DFT results

O vacancy with 2 La substituting for 2 neighboring Hf near the a-HfO2/a-In2O3 interface, distance from interface 1 into the amorphous HfO2: 5.4 Å
functional: HSE06 hybrid DFT
remark: one site in one model; a metastable level; this method missed its lab check
E(+2/+1) − E_V, with E_V of amorphous In2O3: 1.82 eV
E(+1/0) − E_V, with E_V of amorphous In2O3: 0.55 eV